{"formula": "InGaZnO4", "sg": "P2/m", "case": "Hf on In's site next to interstitial O, Ga and Zn ordered in rows, charge +2, spin 1/2, on the In site with 6 O at a mean 2.19 Å, about Cs symmetry", "xc": "hybrid DFT (HSE06)", "total spin population on the Ga atoms [electrons]": 0.00, "total spin population on the Hf atoms [electrons]": -0.01, "total spin population on the In atoms [electrons]": 0.01, "total spin population on the O atoms [electrons]": 1.00, "total spin population on the Zn atoms [electrons]": 0.00}